DFT results

hafnium tin titanium oxide (HfSn₂TiO₈) in C2/m, #12 by WC => mean electron effective mass 0.51 electron masses